Crystal  Case  Functional  Lowest Wiberg bond order from In to the ligand's O  Highest Wiberg bond order from In to the ligand's O  Wiberg index of the indium–water bond
[In(HO2)3(H2O)3] species in an aqueous medium  octahedral, singlet, ligand bound by 3 O, protonated at O ×3; ligand, in any protonation state: peroxide  ωB97M-V/SMD//B3LYP-D4 with no outer waters  0.45  0.47  0.26